N₂NbZr in P4/mmm by r²SCAN -> D_calc 7.74 g/cm^3, energy relative to the most stable decomposition products 135 meV/atom, cohesive energy (E_coh) 6.94 eV/atom, electronic density of states at the Fermi level N(E_F) 0.44 per eV per atom
CsHgTe₃Y in Cmcm by r2SCAN+rVV10 -> D_calc 6.08 g/cm^3, energy relative to the most stable decomposition products -26 meV/atom, cohesive energy (E_coh) 3.42 eV/atom
O₅Ru₂ in C2/c by r²SCAN -> D_calc 6.33 g/cm^3, energy relative to the most stable decomposition products -4 meV/atom, cohesive energy (E_coh) 4.86 eV/atom, electronic density of states at the Fermi level N(E_F) 0.05 per eV per atom
SbSr₂ in R-3m by vdW-DF3-opt2 -> D_calc 3.48 g/cm^3, energy relative to the most stable decomposition products 234 meV/atom, electronic density of states at the Fermi level N(E_F) 1.30 per eV per atom